Simulation summary

We ran PBEsol+DMFT on Mn$_{3}$PdPt$_{2}$ (P3m1) (remark: not the ground state) and found that its calculated E$_{g}$ is 0.00 eV.